Calculated properties

compound  space group  system  functional  remark  result
RhGaSe3  #11  -  r2SCAN+rVV10  -  calculated band gap 1.0 eV
A15 Nb3Pt  Pm-3n  Pd substituting for Nb, 1 in 24  r2SCAN  -  substitution energy -0.1 eV
Ru5Co7  P-6m2  -  PET-OMat-S (machine-learned potential)  -  energy of formation 0.1 eV/atom
Zr4CuC2N  R-3m  neutral C vacancy, 32-atom cell  r2SCAN  doubtful: the cells may differ in a second way, such as a distortion that only some of them made, so their differences needn't come from the stated change  largest shift of a host atom 0.326 Å
HfSnO4  #119  -  r2SCAN  -  lattice constant a 3.959 Å; lattice constant c 10.59 Å
Fe4Co3Pd(100)  #139  3.8 Å film  r2SCAN  -  surface energy 2.2 J/m2
SrReO3  #12  Nb incorporated on the Re sublattice (NbRe), 1 in 6  PBEsol  -  substitution energy -1.8 eV
Sr4Sb2O  I4mm  (100) surface, 4.9 Å film  HSE06  -  calculated smallest direct gap 1.183 eV
Ta2PtNiCu2Al2  #115  -  LDA  -  density of states within about 0.4 eV of the Fermi level 0.485 states/eV per atom
ScIn3GaN5  Imm2  -  PBEsol  -  energy of formation -0.4 eV/atom
Hf5NbRu6  Immm  neutral Ru vacancy (next to 6 Hf and 2 Nb), 24-atom cell  LDA  -  density of states within about 0.4 eV of the Fermi level 0.394 states/eV per atom
Rb2KNaCu2As2  Pm  -  PBEsol  -  mean electron mass 0.28 m_e
LaB2C  R-3m  -  PET-OMat-S (machine-learned potential)  -  energy of formation -0.5 eV/atom
Ca2MgNi2  Immm  (100) surface, 10.3 Å film  HSE06  doubtful  density of states within about 0.2 eV of the Fermi level 0.389 states/eV per atom
NbRu3Ge2  P4/mmm  (110) surface, 6.3 Å film  r2SCAN  -  mean distance to the nearest neighbour 2.580 Å; distance between the film's outermost nuclei 4.571 Å; shortest distance between two atoms 2.501 Å
potassium manganese chloride (KMnCl3)  #2  neutral Cl vacancy (VCl) (site 1 of 3), 30-atom cell  r2SCAN  doubtful: the run may have ended in a false, metastable or unconverged electronic or spin state  mean outward shift of the defect site's first shell of neighbours 0.592 Å; largest shift of a host atom 0.615 Å
LaRuIn  #189  -  PBEsol  -  lowest optical phonon at the zone centre (negative if imaginary) 49.77 cm⁻¹
NbMnPt14  #123  neutral Pt vacancy (VPt) (site 3 of 5), 32-atom cell  PBEsol  -  density of states within about 0.4 eV of the Fermi level 1.094 states/eV per atom; spin polarisation near the Fermi level 7.26 %; largest spin moment on one atom 3.710 μB
In3Se4(110)  #12  7.6 Å film  HSE06  -  density of states within about 0.2 eV of the Fermi level 0.268 states/eV per atom
Lu2TlF7(100)  #65  13.7 Å film  HSE06  -  calculated smallest direct gap 6.660 eV
WMo2Ru3(11-20)  #187  5.5 Å film  HSE06  -  calculated band gap 0.0 eV
Cu2Sb3(10-11)  #167  8.4 Å film  PBEsol  -  surface energy 0.7 J/m2
La3PtCu  C2/m  -  PBEsol  -  density of states within about 0.2 eV of the Fermi level 0.938 states/eV per atom
TiPd7(100)  #139  9.7 Å film  r2SCAN  -  surface energy 1.9 J/m2